Calculated properties

an extra Rh atom in amorphous As2Se3, mean over cells' lowest sites by r²SCAN+rVV10 on r²SCAN geometries (remark: not checked against measurements; a learned potential made the glass; the guest binds to a flaw of the glass in some cells) -> transition level ε(+3/+1) measured from the VBM 0.04 eV, transition level ε(+1/-1) measured from the VBM 0.61 eV
Ga₂O₃ with an amorphous structure, metal atom (of those within 4 Å) whose 1s level changes most at interstitial H (charge +1) by r²SCAN ΔSCF (remark: not checked against measurements; a learned potential made the glass; some sites include a lasting rearrangement of the glass) -> 1-standard-deviation spread of the Ga 2p XPS chemical shift over the 31 sites at which that atom is gallium 0.31 eV
Mo at the Cu(111)/TiN(111) coincidence interface with Ti-terminated TiN, one solute atom per 0.66 nm², with TiN strained -2.4% and -2.4% to fit a 4:3 surface-cell match at 30° rotation by DFT-r2SCAN (remark: this method missed its lab check; an idealized interface, with no sites tried inside the TiN; the conductor would break within itself first) -> Δ(2γ_int) per solute atom in the Rice-Wang model, solute on the Cu fracture surface (negative = embrittling) 1.03 eV, areal change in interface separation energy caused by the solute, solute left on the Cu surface 0.25 J m⁻²
clean hexagonal La₂O₃(0001) slab, ordered monolayer of the sulfonic acid C8H18O3S (R-SO3H → RSO3* + H*, R = octyl, H* on a surface anion), grafting density 4.99 molecules/nm², 2 per simulation cell by rev-vdW-DF2 (remark: this kind of calculation missed its lab check; such tilts were far too large; includes a rearrangement of the surface) -> average cant angle of the tails, measured from the surface normal 11.5 deg
low-cristobalite SiO₂(101) carrying 4.9 single (Q³) SiOH groups per 100 Å², reaction O-ZrCl(OH)2* + H2O → O-Zr(OH)3* + HCl (co-reactant's ligand exchange; following O-H* + ZrCl4 → O-ZrCl3* + HCl and then O-ZrCl3* + H2O → O-ZrCl2(OH)* + HCl and then O-ZrCl2(OH)* + H2O → O-ZrCl(OH)2* + HCl; the grafted Zr is bonded to one O and one OH of the surface), computational cell spanning 1.63 nm^2 by r²SCAN+rVV10 (remark: the saddle may be that of another motion; charges from the smooth valence density) -> Bader atomic charge on the reacting Zr centre at the saddle point 2.67 e, Bader atomic charge on the reacting Cl centre at the saddle point -0.48 e, Bader atomic charge on the reacting O centre at the saddle point -1.31 e, Bader atomic charge on the reacting H centre at the saddle point 0.42 e
amorphous In-Zn oxide (In:Zn = 1:1), O atom (bonded to 2 In and 1 Zn at 1.85 to 2.08 Å), defect-free, quenched sample 5 by LAK on r²SCAN geometries (remark: such values missed their lab check; a learned potential made the glass) -> oxygen-17 quadrupolar coupling C_Q 3.02 MHz
a shorted capacitor of monoclinic (P21/c) Hf0.5Zr0.5O2 (001) between Pt(110) electrodes, 8 cation planes thick, ordered alloy, clamped to the polar phase's lattice, twofold axis a along the polar phase's long axis, fcc Pt strained to fit the film, abrupt single-domain model by r²SCAN+rVV10 (remark: not checked against measurements) -> algebraically smaller principal strain of the electrode made commensurate with the film (compression negative) -5.7 %, higher principal misfit strain in the electrode fitted to the film (+ tensile, − compressive) -4.0 %
gaseous Mo(NtBu)Cl, name: (tert-butylimido)chloromolybdenum by binary-encounter-Bethe (BEB) theory on G0W0 levels//ωB97X-D3(BJ) (remark: not checked against measurements) -> electron collisional ionisation rate coefficient in a Maxwellian plasma with kT_e = 2 eV 7.9e-16 m³/s, electron collisional ionisation rate coefficient in a Maxwellian plasma with kT_e = 3 eV 5.8e-15 m³/s, electron collisional ionisation rate coefficient in a Maxwellian plasma with kT_e = 5 eV 3.5e-14 m³/s, electron collisional ionisation rate coefficient in a Maxwellian plasma with kT_e = 10 eV 1.7e-13 m³/s
rhombohedral O₆Pb₂TiZr [R3m, #160], chromium substituting for lead, Wyckoff 3a site, 9-fold coordinated by O, mean neighbour distance 2.77 Å by r²SCAN with HSE06 band edges (remark: a lower state may be missing; a further charge may be stable; this method missed its lab check) -> most positive stable charge state 4 e, lowest charge state that is stable -1 e
reaction AlH3(N(CH3)3)* → AlH2(N(CH3)3)* + H* on Al-terminated Al3Ti(110) precovered with 17.1 Al per nm², periodic surface cell of 1.4 square nanometres by rev-vdW-DF2 (remark: the saddle has no imaginary mode on a rigid slab) -> Al-H bond length in the transition state (breaking bond) 2.98 Å, transition-state net Bader charge of the adsorbate -1.17 e, ZPE correction to E_a,fwd -0.06 eV
Hf₀.₅Zr₀.₅O₂ with the monoclinic P21/c structure, Tm acceptors on 6.25% of the cation sublattice, O-site vacancies (1.56%) providing charge compensation, relaxed lattice parameters and positions (zero stress), one Hf₁₅Zr₁₅Tm₂O₆₃ SQS, no configurational averaging by r²SCAN+rVV10 -> mass per unit volume 7.983 g/cm^3, ω_eff of the polar phonons 346 1/cm
interstitial Fe in fluorinated silica glass (SiOF) containing 7% F, defect charge +3, E_F at mid-gap, mean over cells (lowest-energy site in each) by DFT-r2SCAN (remark: not checked against measurements; the glass is a bond-switching model) -> insertion energy relative to bulk Fe 8.40 eV, dissolution energy with respect to a free Fe atom 3.78 eV
interstitial H near Si₃N₄ on polar GaN faces, depth 2.7 Å in a-Si₃N₄ from interface 1 (Ga-face GaN (0001) against Si₃N₄), coordinated by 1 N at q = +2, by 1 Si at q = -1, E_F = E_VBM(GaN), H₂-molecule reference by DFT-r2SCAN (remark: one site in one model; its depth differs with its charge; not checked against measurements) -> ΔE_f, charge state -1 2.73 eV
hexagonal Si₂Ta [P6₂22, #180], vacancy-assisted lanthanum migration, substituting for Si, as a complex with a vacant Si site by DFT-r2SCAN (remark: not checked against measurements) -> E_b(solute–vacancy), with E_b > 0 for attraction 3.07 eV
substitutional Zn on an Al site near the amorphous Al₂O₃/amorphous InGaZn₄O₇ interface, 1.9 Å into the amorphous Al2O3 from interface 2, at a site bonded to 5 O, Fermi level at the VBM of amorphous InGaZn4O7, against hcp Zn and fcc Al by DFT-r2SCAN (remark: one site in one model; not converged with the cell's size; not checked against measurements) -> ΔE_f, charge state -1 6.04 eV
MgZnO₂ (Pmc2₁) with 6.25% H substitution for O (2.6×10²¹ cm⁻³), ordered alloy, periodic array of neutral dopants, site beside 2 Mg and 2 Zn, at the undoped r2SCAN lattice, site symmetry m, no spin-orbit coupling by HSE06 on r²SCAN geometries (remark: not checked against measurements; another form is close in energy, and other methods may prefer it) -> E_F − E_CBM of the pure host at equal electron concentration with a homogeneous compensating background charge 1.692 eV
bare Al(111), band of the Al-N stretch of N bonded to Al, two C and Hf (mixed with the motion of the slab's own bonds; one mode per cell) at the reacting site after the step Hf(NMe2)4 → Hf(NMe2)3* + NMe2*, 1.1 nm² cell by r²SCAN+rVV10 (remark: such values missed their lab check in r2SCAN+rVV10; the product may have lower forms) -> harmonic vibrational frequency 321 1/cm, harmonic frequency of the deuterated isotopologue (D replacing H) 300 1/cm
baddeleyite-type HfO₂, iridium substituting for hafnium, charge 0, spin 1/2, about C1 symmetry, nucleus: O with 3 Hf at 2.08 to 2.13 Å, 2.67 Å from the atom with the most spin by DFT-HSE06 -> local p-channel spin population (PAW-sphere projection) 0.051 electrons
alpha-Al2O3 [R-3c], C on Al's site next to Y on Al's site, charge 0, spin 1/2, about C1 symmetry, nucleus: Al with 6 O at 1.78 to 2.18 Å, 3.16 Å from the atom with the most spin, mean of 2 alike by r²SCAN on HSE06 geometries (remark: the sign means little, as η is near 1) -> quadrupole coupling constant C_Q(²⁷Al) -8.10 MHz
amorphous In-Ga oxide (In:Ga = 1:1), H atom (neighbours Ga at 1.60 Å (which has 3 O); nearest O at 2.67 and 2.68 Å) at an O vacancy holding one H (charge 0; as H on metal; the missing O was bonded to 1 In and 2 Ga; nearest metals Ga at 2.0 Å, Ga at 2.3 Å, In at 2.4 Å, In at 2.7 Å and In at 3.5 Å) by LAK on r²SCAN geometries (remark: not checked against measurements; a learned potential made the glass; this form is never the stable one in HSE06) -> ¹H isotropic hyperfine coupling constant 49.9 MHz, smallest-magnitude principal value of the ¹H hyperfine tensor 45.3 MHz, middle eigenvalue of the ¹H hyperfine matrix (ordered by magnitude) 46.7 MHz, ¹H A-tensor principal value (largest by absolute value) 57.9 MHz
periclase (MgO), vacancy–scandium defect pair (V_Mg–Sc_Mg), charge +2, spin 3/2, about C2v symmetry, nucleus: Sc with 6 O at 2.05 to 2.17 Å, part of the defect, 3.57 Å from the atom with the most spin by PBEsol on HSE06 geometries -> spin density integrated over the atom's Voronoi cell -0.001 electrons
cleavage of SiHCl₃* into SiHCl₂* + Cl* on a CoSi₂(111) slab terminated by Si and pre-covered by 3.6 CO per nm², periodic surface cell of 1.12 square nanometres by harmonic transition-state theory on RPBE//rev-vdW-DF2 -> log10 of the backward rate constant in site⁻¹ s⁻¹ at 300 °C and unit coverages -0.3, log10 of the reactive sticking probability at 300 °C, assuming no blocking by the layer -19.1
Ge4Se3S [P-1], interstitial Ru, an ordered alloy by DFT-HSE06 (remark: a lower state may be missing; a charge may not be stable; this method missed its lab check on levels) -> zero-phonon line for electron capture in charge state +1 0.81 eV, d_FC (electron capture, initial charge state +1) 0.28 eV, average phonon energy ⟨ħω⟩ for electron trapping at a defect of charge +1 22 meV, lower-bound estimate of the Huang–Rhys parameter S for electron trapping in charge state +1 12.8, configuration-coordinate crossing-point barrier for electron capture by the +1 charge state 0.26 eV, luminescence band maximum for radiative capture of an electron by the defect with charge +1 0.54 eV
O-vacancy defect near the interface of an amorphous La₂O₃ film on amorphous HfO₂, 0.5 Å from interface 1 in a-La₂O₃, coordinated by 1 Hf and 3 La by HISS (remark: one site in one model; the same calculation in HSE06 missed its lab check) -> (+1/0) charge transition level above the VBM of amorphous La₂O₃ 4.19 eV